Calculated properties

With PBEsol on r2SCAN+rVV10 geometries, we obtain for a shorted metal-insulator-metal capacitor with TiN(001) electrodes and a wurtzite Al0.67Sc0.33N(0001) dielectric (8 cation planes thick, ordered alloy with zigzag chains of the rarer cation, rock-salt TiN strained to fit the film, abrupt single-domain model) (remark: not checked against measurements; the electrode is strained by up to 5.6%; a band edge is near the Fermi level in r2SCAN+rVV10, so carriers may spill into the film) an out-of-plane electric field Ez inside the film (negative if antiparallel to P) of -5.4 MV/cm.

Calculations on a P4mm BaTiO3(001) slab between two SrO-terminated SrRuO3(001) electrodes held at the same potential (25 cation planes thick, ending in TiO2, cubic perovskite SrRuO3 strained to fit the film, abrupt single-domain model, planes counted from the interface that the polarization points away from) with r2SCAN+rVV10 (remark: not checked against measurements) yield an average cation Bader charge in cation layer 7 of 2.30 e, an average cation Bader charge in cation layer 8 of 1.56 e, an average cation Bader charge in cation layer 9 of 2.30 e, an average cation Bader charge in cation layer 10 of 1.56 e, an average cation Bader charge in cation layer 11 of 2.30 e and an average cation Bader charge in cation layer 12 of 1.56 e.

Calculations on the reaction [C4H9S]* + Hf(NMe2)4 → NMe2* + [C4H9S]Hf(NMe2)3 (Hf(NMe2)4 = tetrakis(dimethylamido)hafnium) at a full inhibitor layer of butanethiol (bound by BuSH + OH* → C4H9S* + H2O; 3.0 per nm²) on hydroxylated ZrO2(-111) in the monoclinic phase, with 4.5 bridging OH/nm² (1.33 nm² cell, gas at 10 Pa) with transition-state theory on optB88-vdW//r2SCAN+rVV10 (remark: not checked against measurements; in the adsorbed product the ligand only bridges to the surface; no saddle was found; the products lie above the transition state; with estimated vibrations) yield a log10 of the net rate per site in s⁻¹ at 150 °C, ignoring competing reactions of -6.0, a log10 of the net rate per site in s⁻¹ at 250 °C, ignoring competing reactions of -4.2 and a log10 of the net rate per site in s⁻¹ at 350 °C, ignoring competing reactions of -3.2.

With r2SCAN-D4//ωB97X-D3(BJ), we obtain for the Rh(OH) + OH dissociation channel of the isolated Rh(OH)2 molecule (remark: not checked against measurements) an energy required to break the bond at T = 0 K of 3.43 eV.

With r2SCAN+rVV10, we obtain for the reaction Si-N + HF → Si-F + H-N of one molecule with one Si-N bond in Si44N62H26 model of a-SiN:H with 20% hydrogen content (at one 1.86 Å bond picked for a low product, with the attacked Si bonded to 4 N, and the leaving N to 3 Si at angles of 120° and 128° to the bond, with the molecule beside it, before it reacts) (remark: the glass is a bond-switching model) an attacked-Si Bader charge of 3.06 e, an AIM charge on the departing nitrogen atom of -2.28 e, a Bader charge of the fluorine from the molecule of -0.82 e and a QTAIM charge of the transferred H atom of 0.72 e.

Calculations on gaseous N2H (name: diazenyl radical) with r2SCAN-D4//ωB97X-D3(BJ) (remark: not checked against measurements) yield an anion vertical detachment energy (anion consists of loosely bound fragments) of 0.73 eV.

Calculations on a capacitor stack at 0 V (film: wurtzite Al0.67Sc0.33N (0001), both electrodes: Re (0001)) (8 cation planes thick, ordered alloy with zigzag chains of the rarer cation, hcp Re strained to fit the film, abrupt single-domain model) with PBEsol on r2SCAN+rVV10 geometries (remark: the same calculation in HSE06 missed its lab check) yield an electron Schottky barrier height with polarization pointing away from the interface of 0.95 eV, a Schottky barrier for electrons ΦBn (P toward the contact) of 1.06 eV, a hole Schottky barrier height with polarization pointing away from the interface of 1.90 eV and a hole injection barrier at the electrode to which the polarization points of 1.78 eV.

Calculations on a Si atom (bonded to 4 O at 1.60 to 1.63 Å; 5.0 Å into the amorphous SiO2 from the interface) in a stack of SiO2 on the (110) surface of Si0.75Ge0.25 constrained in plane to the silicon lattice with r2SCAN ΔSCF on HSE06 geometries (remark: atoms' shifts narrowly missed their lab check; one small model of the interface; the frozen core made Si's shifts 12% too large in test molecules; includes this model's interface dipole) yield a ΔEB(Si 2p) referenced to the average line position inside the Si0.75Ge0.25 of 4.18 eV.

Calculations on HfGa2-type TiAl2 with DFT-r2SCAN yield a lattice parameter a of 3.950 angstrom and a lattice constant c of 24.160 angstrom. As measured, it has a = 3.971, c = 24.313 Å (r-TiAl2, HfGa2 type).

With ωB97M-V without VV10//ωB97X-D3(BJ), we obtain for gaseous HfH2F2 (name: difluorodihydridohafnium) (remark: not checked against measurements) an isotropic static electronic polarizability of 6.18 Å3.

With rev-vdW-DF2//r2SCAN+rVV10, we obtain for (cyclopentadienyl)tris(dimethylamido)hafnium adsorbed on a full inhibitor layer of ethanol (bound by EtOH → C2H5O* + ½ H2; 4.7 per nm²), less one molecule per cell, on clean (111) surface of copper (1.48 nm² cell) (remark: not checked against measurements; the inhibitors move aside, over an unknown barrier) a non-dissociative adsorption energy (negative if bound) of -0.70 eV.

With PBE0-D3(BJ)//ωB97X-D3(BJ), we obtain for the gas-phase reaction HfCpCl3 + SiF(OH)(OSiH3)2 → Hf(OSiF(OSiH3)2)CpCl2 + HCl (second reactant: a molecular model of a silanol beside a fluoride; surface modeled: silica) (remark: not checked against measurements; the saddle lies below the separated products) an enthalpy barrier at 298 K with respect to the free reactants on the singlet potential energy surface of -9.7 kJ/mol.

Calculations on the reaction MoNBr2* → MoNBr* + Br* on Mo/N-terminated β-Mo2N(001) with rev-vdW-DF2 (remark: the saddle has no imaginary mode on a rigid slab; an earlier saddle may be higher) yield a d(Mo–Br) at the transition state for the bond being cleaved of 3.61 angstrom, a total net Bader charge of the adsorbed species in the TS geometry of -1.37 e and a change in forward activation energy on including zero-point energy of -0.02 eV.

With RPBE on rescaled PBEsol geometries, we obtain for a (243) slab of Rh (rhodium metal) (Fm-3m) (unreconstructed, vicinal to (111)) (remark: not checked against measurements) an E_vac − EF of 4.63 eV. Measurements on Rh (fcc, Fm-3m) find a work function of 4.8 eV (photoelectric).

With r2SCAN+rVV10//rev-vdW-DF2, we obtain for the OH adlayer on the Si-terminated NiSi2(111) surface (1.15 nm² cell) (remark: not checked against measurements; the surface itself rearranges) an integral formation energy per adsorbate at 9.5 nm⁻², H2O(g)/H2(g) references of -1.14 eV and an integral formation energy per adsorbate at 11.3 nm⁻², H2O(g)/H2(g) references of -1.12 eV.

With PBEsol + Landauer transport, we obtain for the (0 1 -1)/(-4 5 -1) asymmetric tilt grain boundary with a 49.1° misorientation about [111] in fcc Ir (remark: the same calculation in r2SCAN missed its lab check; a form of nearly equal energy has another resistance) an ASR (area-specific resistance) of 0.568 fΩ m², an average probability that an electron coming from the (0 1 -1) grain is reflected of 52.9 %, an average probability that an electron coming from the (-4 5 -1) grain is reflected of 54.0 % and a Landauer conductance per unit area of 0.9423 ×10¹⁵ S/m².

Calculations on H3PO4-promoted Si–N hydrolysis of the silicon nitride model cluster Si(NH2)3-NHSi(OH)3 in water (3 further explicit waters, etchant at 1 mol/L, associative path) with ωB97M-V/C-PCM//B3LYP-D4 (remark: this method missed its lab check) yield a G_rel (TS4, Si-O formation, 25 °C, zero at separated reactants) of -19.3 kJ/mol, a Gibbs free energy of the fourth intermediate (adduct) relative to the separated reactants at 25 °C of -52.9 kJ/mol, a G(TS5) − G(separated reactants) at 25 °C for the step with 2 H transfers of -42.5 kJ/mol, a Gibbs free energy of the fifth intermediate (adduct) relative to the separated reactants at 25 °C of -94.9 kJ/mol, a Gibbs energy ΔG of transition state 6 (silicon–oxygen bond cleavage) at 25 °C referenced to the reactants at infinite separation of -16.8 kJ/mol and an INT6 adduct free energy at 25 °C referenced to infinitely separated reactants of -50.3 kJ/mol.

Calculations on the reaction O-H* + Mo(cht)(CO)3 → O-Mo(CO)3(cht·H)* (Mo(cht)(CO)3 = tricarbonyl(cycloheptatriene)molybdenum) on methylated a-SiO2 representing SiOCH, with surface densities of 2.8 nm⁻² for Si-CH3 and 1.4 nm⁻² for OH (1.45 nm² cell, gas at 10 Pa) with transition-state theory on ωB97M-V//r2SCAN+rVV10 (remark: r2SCAN+rVV10 missed its lab check on sticking probabilities; a lower path may exist; a structure isn't fully relaxed; one patch of a glass that a learned potential made; the product can fall back, so it assumes a further step that takes 1 s; the slab may have a lower form) yield a log10 of the net rate per site in s⁻¹ at 150 °C, ignoring competing reactions of -6.8, a log10 of the net rate per site in s⁻¹ at 250 °C, ignoring competing reactions of -8.4, a log10 of the net rate per site in s⁻¹ at 350 °C, ignoring competing reactions of -9.4 and a log10 of the net rate per site in s⁻¹ at 450 °C, ignoring competing reactions of -10.2.

With harmonic transition-state theory on RPBE//rev-vdW-DF2, we obtain for SiCH3* + H* → CH4* + Si* on tetragonal MoSi2 (112), Si-terminated surface (remark: the surface itself rearranges) a log10 k_fwd (s⁻¹ per site, unit coverages) at 200 °C of -8.7, a log10 k_fwd (s⁻¹ per site, unit coverages) at 300 °C of -4.8, a log10 k_fwd (s⁻¹ per site, unit coverages) at 400 °C of -2.1 and a base-10 logarithm of the per-site reverse rate constant in s⁻¹ at 300 °C and unit coverages of -5.4.

With DFT-HSE06, we obtain for carbon incorporated on the arsenic sublattice (C_{As}) in zinc-blende boron arsenide (charge -1) (remark: from a small supercell, whose images affect the defect strongly) a shortest C–B distance around C (×4) of 1.72 angstrom and a C–B stretching force constant for the 4 nearest B neighbors of 5.8 eV/Å².

Calculations on Zn on W's site in free-standing monolayer 2H-WS2 with DFT-HSE06 (remark: not checked against measurements) yield a neutral defect formation energy referenced to hcp Zn and bcc W of 5.48 eV.

Calculations on the aqueous oxidation of the Si-Si bond of Si(SiH3)2(OH)-SiH3 (a cluster model of silicon) by H2O2 with F⁻ (3 further explicit waters, etchant at 1 mol/L, its parts already together, multistep oxidation) with B3LYP-D4/C-PCM (remark: this method missed its lab check) yield a ΔG(lower → upper point) at T = 25 °C using the barrier-determining pair from ωB97M-V of 78.8 kJ/mol.

Calculations on the aqueous reaction H3PO4 + GeF(OH)3 → HF + P(O)(OH)2(OGe(OH)3) (undissociated molecules at 1 mol/L in pure water, no explicit solvent) with LC-ωPBE-D3(BJ)/SMD//B3LYP-D4 (remark: checked against only a few measurements; the continuum hydrates HF too weakly) yield a ΔG of reaction (25 °C) of 26.9 kJ/mol.

With r2SCAN-D4/SMD//B3LYP-D4, we obtain for the aqueous cleavage of the Sn-O bond of Sn(OH)3-OSn(OH)3 (a cluster model of SnO2) by H3PO4 (3 further explicit waters, etchant at 1 mol/L, a path on which the metal first binds the new group) (remark: this method missed its lab check; includes the metal's uptake of water; the metal may hold too few waters; forms with a further bridge, which can be much lower, were left out) a free energy of the pre-reaction complex with respect to the isolated reactants at 25 °C of -55.7 kJ/mol, a Gibbs energy of activation for TS1 measured from the separated reactants (Sn-O formation and H transfer, 25 °C) of -45.5 kJ/mol, a Gibbs free energy at 25 °C of intermediate Int1 (after the metal binds a new ligand other than water, before bond cleavage) referenced to the infinitely separated reactants of -63.3 kJ/mol, a ΔG(separated reactants → Int2) at 25 °C, with the bond still intact and a new ligand other than water on the metal of -109.8 kJ/mol and a relative free energy of the product complex (PC) at 25 °C, with the sum of the isolated reactants set to zero of -68.2 kJ/mol.